Compound & Symmetry & Method & Result \\
\hline
Pt3Sr2Ba2 & C2/m, no. 12 & r2SCAN meta-GGA & Ba 5p orbital occupancy per atom 6.0; occupied Ba 5p band centre relative to E_F -13.68 eV; Pt 5d orbital occupancy per atom 9.5; occupied Pt 5d band centre relative to E_F -2.58 eV \\
C28H28Cl2Sn2 & P-1, no. 2 & r²SCAN+rVV10 shifted to the HSE06 gap & refractive index at 36° from [001] at a wavelength of 589 nm 1.76; principal refractive index at 589 nm (33° from b) 1.81; principal refractive index at 589 nm (48° from a) 1.92 \\
FeAg2GeS4 & I-4, no. 82 & r2SCAN meta-GGA & mean atoms-in-molecules (AIM) basin volume for Ag 21.7 Å3; mean atoms-in-molecules (AIM) basin volume for Fe 13.1 Å3; mean atoms-in-molecules (AIM) basin volume for Ge 13.4 Å3; mean atoms-in-molecules (AIM) basin volume for S 25.4 Å3 \\
Sn2PSe & R-3m, no. 166 & r2SCAN meta-GGA & formation enthalpy -0.2 eV per atom \\